DFT results

The band of the O-H stretch of weakly hydrogen-bonded OH bonded to Si (the higher in wavenumber of 2 such; 2 modes per cell) at the reacting site before the step Mo(CO)6 → Mo(CO)5* + CO on (101)-oriented alpha-cristobalite SiO2 with 4.9 Q3 Si-OH surface sites per nm² (cell covering 1.6 square nanometres) was studied in r²SCAN+rVV10, where its average length of the stretching bonds equals 0.964 angstrom, its interatomic force constant along the bond axis, from the Cartesian Hessian equals 48.9 eV/Å² and its H···O hydrogen-bond length equals 2.55 angstrom.